Q: What does rev-vdW-DF2 give for the band of the rock of CH3 bonded to C (mixed with the symmetric N-C stretch of CH bonded to two C and N; the 5th highest in wavenumber of 8 such; one mode per cell) at the reacting site after the step SiH3(NiPr2) → SiH3* + NiPr2* on Mo(110) with no preadsorbed species (1.1 nm² cell) (remark: such values missed their lab check in r2SCAN+rVV10; the product may have lower forms)?
A: The harmonic normal-mode frequency is 637 cm-1.

Task: estimate the HSE06 at r2SCAN's lattice result for Mg on Si's site next to a vacancy of C in 4H-SiC [P63mc] (4H polytype, charge -1, Cs symmetry, local vibrational mode: the 2nd highest of 3, mostly of atoms other than the defect's Mg, in a phonon gap) (remark: its lab check passed, but had no case like this).
Answer: mode frequency (harmonic) 699 cm-1

Q: What does RPBE at r2SCAN's lattice give for B on Al's site next to interstitial N in wurtzite AlN [P63mc] (charge +2, Cs symmetry, local vibrational mode: the highest of 5, shared by the defect's N and B)?
A: The mode frequency (harmonic) is 1328 cm-1.

Task: estimate the RPBE at r2SCAN's lattice result for substitutional tin next to a carbon self-interstitial in cubic C [Fd-3m, No. 227] (charge -1, Cs symmetry, local vibrational mode: the highest of 5 found about its light atoms, mainly a stretch of C-C) (remark: the defect has a further local mode, which wasn't calculated).
Answer: mode frequency (harmonic) 1837 cm-1

Q: What does rev-vdW-DF2 give for the band of the antisymmetric Si-O stretch of OH bonded to Si (one mode per cell) at the reacting site before the step Si-O-H* + HfCl4 → Si-O-HfCl3* + HCl (earlier: SiCl4 binds at O-H and loses Cl as HCl, then H2O replaces the grafted group's Cl with OH, releasing HCl (three times)) on (101) surface of α-cristobalite SiO2 with 4.9 Q³ silanols/nm² (1.6 nm² cell) (remark: such values missed their lab check in r2SCAN+rVV10)?
A: The harmonic normal-mode frequency is 951 cm-1.

Q: What does r2SCAN+rVV10 give for the band of the bend of CH bonded to two C and Pt (mixed with the C-C stretch of CH bonded to two C and Pt; the 3rd highest in wavenumber of 6 such; one mode per cell) at the reacting site after the step Pt(MeCp)Me3 → C9H15Pt* + H* (Pt(MeCp)Me3 dissociates at a C-H bond of the ring's methyl) on Ir(111), with a quarter layer of O in fcc hollows (2×2) (1.0 nm² cell) (remark: such values missed their lab check in r2SCAN+rVV10; the product may have lower forms)?
A: The harmonic normal-mode frequency is 1098 cm-1.

Task: estimate the r2SCAN+rVV10 result for the band of the bend of OH bonded to two Zn (one mode per cell) at the reacting site before the step O-H* + TiCl4 → O-TiCl3* + HCl on amorphous InGaZnO4 with 6.9 OH/nm² (1.2 nm² cell) (remark: such values missed their lab check in r2SCAN+rVV10; one small patch, and a learned potential made the glass).
Answer: harmonic normal-mode frequency 769 cm-1 and harmonic wavenumber after deuteration (H → D) 578 cm-1

Task: estimate the r2SCAN meta-GGA result for an oxygen-on-arsenic substitution next to an oxygen-on-arsenic substitution in zinc blende AlAs [F-43m, No. 216] (charge +2, C2v symmetry, local vibrational mode: the 10th highest of 10 found about its light atoms, in a phonon gap) (remark: its lab check passed, but had no case like this; further local modes may be missing).
Answer: mode frequency (harmonic) 235 cm-1 and harmonic wavenumber ν̃ of the doubly ¹⁸O-labelled defect (both ¹⁶O replaced) 233 cm-1